First-principles data

| crystal | symmetry | case | method | remark | result |
|---|---|---|---|---|---|
| Cd1 Fr2 Se2 | No. 72 | neutral point defect H_i, 30-atom cell | DD-PBE0 | - | theoretical largest gap near EF 2.195 eV; theoretical occupied-unoccupied gap 2.195 eV; total magnetic moment per cell 1 μ_B |
| Ca1 Cd1 Mg2 Se1 Te3 | No. 71 | - | DFT (r2SCAN) | doubtful: the cell and its end members may not have kept one structure | mixing energy relative to CaMg2CdSe4 and CaMg2CdTe4 in the I4/mmm structure 10.87 meV atom⁻¹ |
| CaRhSn2 | Cmcm | (001) surface, 3.7 Å film | DFT-LDA | doubtful: it includes the strain energy of another functional's geometry | surface energy σ 1.3 J m-2 |
| (11-20)-oriented Au2 Sb1 surface | No. 194 | 4.2 Å film | MS-PBEl | doubtful | work function φ 4.7 eV |